Computed values

When Ag₃Co (space group I4/mmm, #139) is calculated with EAM (force field) (remark: not the ground state), the compression modulus is 126 GPa.

When La4Te2Se2HF3 (space group Cm) is calculated with PET-MAD-S 1.6 (machine-learned potential), the compression modulus is 73 GPa.

When GeMo₃SnW₃ (space group R3, #146) is calculated with PET-MAD-S 1.6 (machine-learned potential), the compression modulus is 221 GPa.

We ran DFT (r2SCAN) on beta1-AlCu₃ (space group Fm3̄m, #225) and found that its compression modulus is 150 GPa.

When VFe2Cu (space group I-4m2) is calculated with DFT (PBEsol) (remark: doubtful), the compression modulus is 201 GPa.

We ran DFT (PBEsol) on K₂Li₂MgTe₄Zn (space group Cm, #8) and found that its compression modulus is 24 GPa.

We ran PBEsol+SOC on AgZn₂Zr (space group Fm3̄m, #225) and found that its compression modulus is 120 GPa.

We ran SevenNet-0 (machine-learned potential) on Ba₂BrLiO₂ (space group R3̄m, #166) and found that its compression modulus is 39 GPa.

When rock-salt tin monoarsenide is calculated with DFT (PBEsol), the compression modulus is 74 GPa.

When Ga₃Mg₃Pd₂Pt (space group P6̄2m, #189) is calculated with DFT (PBEsol), the compression modulus is 96 GPa.

When Au₂MgS₄ (space group I4₁/a, #88) is calculated with DFT (PBEsol), the compression modulus is 72 GPa.

We ran PET-OMat-S (machine-learned potential) on Ca₆Ni₃PdRh₂ (space group Immm, #71) and found that its compression modulus is 57 GPa.

We ran DFT (PBEsol) on Cd₂CuGaSe₄ (space group I4̄, #82) and found that its compression modulus is 60 GPa.

We ran DFT (PBEsol) on C₂Nb₄PSn (space group P6̄m2, #187) and found that its compression modulus is 200 GPa.

We ran DFT (r2SCAN) on TeZr₃ (space group Pm3̄n, #223) and found that its compression modulus is 104 GPa.

We ran DFT (PBEsol) on Na3AgAu2C6 (space group C2/m) and found that its compression modulus is 48 GPa.